First-principles data

crystal  symmetry  case  method  result
Ti4N5  P-4m2  -  DFT-r2SCAN  magnetization M 0.00 μB/atom
Ni7CoNSe15  Cm  -  DFT-r2SCAN  bulk modulus B0 76 GPa
CsLaTh2O6  C2/m  (001) surface  HSE06, as a correction to r²SCAN  HSE06 ionization potential of the most stable surface 2.56 eV; HSE06 electron affinity -1.68 eV
MnAl31O47F  P1  -  DFT-r2SCAN  formation energy -3.16 eV/atom
CdGa15As15Po  Cm  -  r²SCANh  magnetization M 0.00 μB/atom
ZnGaPS  Pmn21  Cu on Zn's site  the study of a defect (r²SCAN, against HSE06's band edges, with one trapped carrier's self-interaction removed)  defect formation energy for a midgap Fermi level, minimized over the allowed atomic chemical potentials -0.19 eV
ordered GaAs0.25P0.75  P-43m  -  DFT-r2SCAN  rigidity modulus 55 GPa; Young's modulus E 136 GPa
Rh5Ge3  P-3m1  (0001) surface, another termination  DFT-r2SCAN  surface energy γ 1.40 J/m²
LuNi  Pnma  (102) surface, nonmagnetic calculation  DFT-r2SCAN  work function Φ 3.44 eV
RbPd2Ge2  I4/mmm  -  r²SCAN+rVV10  volume 23.7 Å³ per atom
Pt5Ga3  Cmmm  compare: mixture  RPBE against the same mixture  RPBE energy relative to the mixture of competing phases 24 meV per atom
Zr3Hg2C2  R-3m  -  DFT-r2SCAN  bulk modulus B0 127 GPa